formula & symmetry & system & functional & remark & result \\
\hline
melt-quenched amorphous InGaZnO4 (quench rate 3 K/ps) & - & O atom (neighbours Ga at 1.81 Å (which has 4 O), Zn at 2.01 Å (4 O), In at 2.13 Å (5 O); 2.88 Å from the defect) at an O vacancy (charge 0; the missing O was bonded to 1 In and 2 Ga; nearest metals Ga at 1.5 Å, Ga at 1.7 Å, In at 2.4 Å, In at 3.2 Å and Ga at 3.6 Å) & r²SCAN with half a core hole & such values missed their lab check; a learned potential made the glass & O K-edge NEXAFS onset shift referenced to the same atom without the defect -0.37 eV; shift in the center of gravity of the O K-edge absorption relative to the same atom without the defect -0.06 eV \\
IrSi & Pnma & antisite disorder, long-range order parameter 0.90, where 1 is ordered and 0 random & r²SCAN on PBEsol geometries & a cell changed shape, which a film might not allow & rough proportion of the projected density of states (PDOS) at the Fermi energy due to silicon 11 %; rough proportion of the projected density of states (PDOS) at the Fermi energy due to iridium 89 % \\
the gas-phase dissociative electron attachment e⁻ + SnH3F → SnH3 + F⁻ & - & - & PBE0-D3(BJ)//ωB97X-D3(BJ) & not checked against measurements & 0 K thermochemical limit for the reaction 1.65 eV \\
cyclo[C(CH(CH3)2)CHCH2C(CH3)CHCH] adsorbed on Ru(10-11) & - & - & optB88-vdW//rev-vdW-DF2 & the same calculation in rev-vdW-DF2 missed its lab check & formation energy referenced to gas-phase CH4 and H2 5.80 eV \\
dissociation of adsorbed cyclo[CH(O)CHCHCHCH] into cyclo[CCHCH(O)CHCH]* and H* on Mo(321) & - & - & rev-vdW-DF2 & not checked against measurements & ΔEr (each adsorbed species calculated separately) -0.15 eV \\
amorphous SiO2 with 4.1 OH per nm² & - & etch step (*O)2SiF2 + CF4(g) → (*O)SiF3 + *OCF3 (CF4 breaking the Si-O back bond; once the site has reacted with 1 HF), at the Si that starts bonded to F at 1.57, F at 1.58, O at 1.60 and O at 1.61 Å, whose 1.61 Å bond breaks, 1.45 nm² cell & HSE06-D3(BJ)//r²SCAN+rVV10 & r2SCAN+rVV10 missed its lab check on barriers; one patch of a glass that a learned potential made; one site of one small amorphous model; the surface is metastable, as it has a lower form & Ea (from the adsorbed state) 3.17 eV; transition state energy ETS referenced to the free reactants 2.97 eV; backward barrier 3.24 eV; effective barrier (largest energy rise from an earlier to a later state along the pathway) 3.17 eV \\
isolated neutral P–In atom pair & - & lowest electronic state found, head-on collision, vs. center-of-mass energy & scalar-relativistic ωB97M-V & not checked against measurements & distance of closest approach r0 at E = 1 eV 1.881 Å; distance of closest approach r0 at E = 3 eV 1.761 Å; distance of closest approach r0 at E = 10 eV 1.552 Å; distance of closest approach r0 at E = 30 eV 1.307 Å; distance of closest approach r0 at E = 100 eV 1.024 Å; distance of closest approach r0 at E = 300 eV 0.796 Å \\
layer of adsorbed CH3O on silicon-terminated CoSi2 (111) & - & simulation cell of 1.12 nm² in the surface plane & r²SCAN+rVV10//rev-vdW-DF2 & not checked against measurements; the surface itself rearranges; the thin slab's top layer has slid & Ē_f per adsorbate (θ = 6.3 nm⁻², zero of energy: CH4(g), H2O(g), H2(g)) 0.00 eV; Ē_f per adsorbate (θ = 8.1 nm⁻², zero of energy: CH4(g), H2O(g), H2(g)) 0.02 eV; Ē_f per adsorbate (θ = 9.0 nm⁻², zero of energy: CH4(g), H2O(g), H2(g)) 0.19 eV; Ē_f per adsorbate (θ = 9.9 nm⁻², zero of energy: CH4(g), H2O(g), H2(g)) 0.32 eV \\